Computed values

[PBEsol on rescaled r²SCAN geometries] cubic ZrN (Fm-3m), suspended (111)-oriented film, 1.72 nm in thickness,, thickness 13 atomic layers, two Zr-terminated surfaces, competing spin state, m_max = 0.27 μ_B, Σm_i = 0.54 μ_B (remark: functionals differ widely on its moments): relative energy per 13-atom cell (above its spin state with moments of up to 0.1 μB that sum to 0.2 μB) = -0.002 eV